First-principles data

MoN4Ti2Zr in R3m, shear strain of +2.25% between the [0001] and [1-100] directions; PW91; density of states within about 0.2 eV of the Fermi level 0.464 states/eV per atom
NbTi5 in Pmm2, -2% (001) biaxial strain; DFT-PBEsol; density of states within about 0.2 eV of the Fermi level 1.170 states/eV per atom; energy relative to the unstrained cell 11.51 meV/atom; mean in-plane stress, positive in tension -4.970 GPa
Br2CoPd5, nanosheet, lattice fixed to that of CoPd5I2; DFT-PBE; density of states within about 0.2 eV of the Fermi level 1.255 states/eV per atom; spin polarisation near the Fermi level -57.66 %; largest spin moment on one atom 2.341 μB
rock-salt TiN in Fm-3m; AM05; density of states within about 0.2 eV of the Fermi level 0.401 states/eV per atom; mean Fermi velocity 7.358 10⁵ m/s; shear modulus (Hill average) 197.4 GPa; Young's modulus (Hill average) 486.9 GPa; elastic constant C11 646.7 GPa; elastic constant C12 132.4 GPa [measured: shear modulus 192 GPa (cubic), Young's modulus 440 GPa, C11 625 GPa (cubic), C12 165 GPa (cubic)]
B2 CoFe; DFT-PBE; density of states within about 0.2 eV of the Fermi level 0.657 states/eV per atom; spin polarisation near the Fermi level -55.14 %; largest spin moment on one atom 2.821 μB [measured: ordered moment 2.9 μB (for Fe, ordered alloy, neutron diffraction and magnetometer)]
VMn3N in Pm-3m; LAK (remark: doubtful); density of states within about 0.2 eV of the Fermi level 0.500 states/eV per atom
CuCo2Ni in R-3m; DFT-PBEsol; density of states within about 0.2 eV of the Fermi level 1.025 states/eV per atom; mean Fermi velocity 3.135 10⁵ m/s; spin polarisation near the Fermi level -68.15 %; largest spin moment on one atom 1.693 μB
CuSe in P63/mmc, started as NiAs type; DFT-PBE; density of states within about 0.2 eV of the Fermi level 0.643 states/eV per atom; mean Fermi velocity 5.367 10⁵ m/s; energy relative to the P63/mmc structure 70.60 meV/atom
MoSeTe3Ti in P3m1, under uniaxial strain of -1.5% in the [11-20] direction; rev-vdW-DF2; density of states within about 0.2 eV of the Fermi level 0.344 states/eV per atom; energy relative to the unstrained cell 0.820 meV/atom; uniaxial stress, positive in tension -0.579 GPa
Co3GeSi2Ti3 in P-6; DFT (LDA); density of states within about 0.2 eV of the Fermi level 0.789 states/eV per atom
S2YZr in R-3m, under 12 GPa; WC; density of states within about 0.2 eV of the Fermi level 0.429 states/eV per atom; mean Fermi velocity 7.936 10⁵ m/s
dyscrasite (Ag3Sb) in Pmm2, under uniaxial strain of +0.8% in the [100] direction; DFT (r2SCAN); density of states within about 0.2 eV of the Fermi level 0.279 states/eV per atom; mean Fermi velocity 8.982 10⁵ m/s; energy relative to the unstrained cell 0.217 meV/atom; uniaxial stress, positive in tension 0.385 GPa
Cu3Ni3Sn2 in R3m, under 5 GPa; DFT-PBEsol; density of states within about 0.2 eV of the Fermi level 0.440 states/eV per atom
CuHO6P2 in R32; DFT-PBEsol (remark: doubtful); density of states within about 0.2 eV of the Fermi level 0.082 states/eV per atom
Heusler CuRh2Sn in Fm-3m; rSCAN; density of states within about 0.2 eV of the Fermi level 0.371 states/eV per atom; mean Fermi velocity 5.457 10⁵ m/s
Ag3Ni2Sr in P6/mmm, +0.5% (0001) biaxial strain; DFT-PBEsol (remark: doubtful); density of states within about 0.2 eV of the Fermi level 0.561 states/eV per atom
CGe4Si5 in R3m, under uniaxial strain of -1% in the [0001] direction; GFN1-xTB (tight binding); density of states within about 0.2 eV of the Fermi level 0.059 states/eV per atom; energy relative to the unstrained cell 0.947 meV/atom; uniaxial stress, positive in tension -1.512 GPa
La2O6RuSc in Fm-3m; DFT-PBEsol; density of states within about 0.2 eV of the Fermi level 0.360 states/eV per atom; spin polarisation near the Fermi level -59.29 %; largest spin moment on one atom 0.701 μB
CuSe3 in P4/mmm; PBE+D3(BJ) (remark: doubtful); density of states within about 0.2 eV of the Fermi level 0.361 states/eV per atom; mean Fermi velocity 11.69 10⁵ m/s
LuTiTeO6 in P312; revPBE; density of states within about 0.2 eV of the Fermi level 0.494 states/eV per atom
Ag2F5Li3 in I4/mmm, under 1.5 GPa; DFT (LDA) (remark: doubtful); density of states within about 0.2 eV of the Fermi level 0.212 states/eV per atom
Au; DFT-PBEsol; density of states within about 0.2 eV of the Fermi level 0.284 states/eV per atom; mean Fermi velocity 13.37 10⁵ m/s; shear modulus (Hill average) 23.71 GPa; Young's modulus (Hill average) 68.05 GPa; elastic constant C11 192.8 GPa; elastic constant C12 166.4 GPa [measured: shear modulus 27 GPa (polycrystal, pure, annealed), Young's modulus 77 GPa (298 K, commercial purity), C11 194 GPa (single crystal), C12 163.8 GPa (fcc, single crystal, 298 K, adiabatic)]
A15 V3Pb in Pm-3n, +1.6% uniaxial strain along [111]; SCAN; density of states within about 0.2 eV of the Fermi level 1.146 states/eV per atom
ordered Co2Hf0.5Zr0.5Si2 in Cmmm, under uniaxial strain of -1.5% in the [010] direction; DFT (r2SCAN); density of states within about 0.2 eV of the Fermi level 0.493 states/eV per atom
ClPZn2 in P-6m2; DFT (LDA); density of states within about 0.2 eV of the Fermi level 0.147 states/eV per atom; mean Fermi velocity 3.557 10⁵ m/s; elastic constant C11 84.33 GPa; elastic constant C12 85.56 GPa; elastic constant C13 41.04 GPa; elastic constant C33 140.2 GPa
AuCu4Y in F-43m, +4.5% (001) biaxial strain, out-of-plane dimension fixed; DFT-PBEsol; density of states within about 0.2 eV of the Fermi level 0.579 states/eV per atom
Pd3Pt3Sb2 in I-4m2; revTPSS (remark: doubtful); density of states within about 0.2 eV of the Fermi level 0.177 states/eV per atom
AuPt in P-6m2; DFT-PBE; density of states within about 0.2 eV of the Fermi level 0.528 states/eV per atom; mean Fermi velocity 6.779 10⁵ m/s; shear modulus (Hill average) 46.57 GPa; Young's modulus (Hill average) 129.0 GPa; energy relative to the CuPt type structure 18.64 meV/atom; Poisson's ratio (Hill average) 0.385
NiSi4Ti2W in Pm, +2.4% (001) biaxial strain; DFT-PBEsol; density of states within about 0.2 eV of the Fermi level 0.539 states/eV per atom; energy relative to the unstrained cell 11.98 meV/atom; mean in-plane stress, positive in tension 5.576 GPa
Ag, +2% strain along the [001] axis, no transverse cell relaxation; DFT-PBEsol; density of states within about 0.2 eV of the Fermi level 0.266 states/eV per atom; mean Fermi velocity 14.12 10⁵ m/s; energy relative to the unstrained cell 2.205 meV/atom; uniaxial stress, positive in tension 2.564 GPa
CoHfRuSi2 in Cmme; DFT (LDA); density of states within about 0.2 eV of the Fermi level 0.650 states/eV per atom
CIn2Te in R3m; DFT-PBEsol; density of states within about 0.2 eV of the Fermi level 0.018 states/eV per atom